{"formula": "β-gallium oxide", "case": "oxygen vacancies, threefold (two octahedral Ga neighbors) O site, charge +2", "xc": "r²SCAN", "remark": "a lower structure may have been missed; this charge state may not be the stable one", "vacancy–Ga distance (2 nearest Ga atoms) [Å]": 2.22, "shortest vacancy–O distance [Å]": 2.52, "3rd shortest vacancy–Ga distance [Å]": 2.91}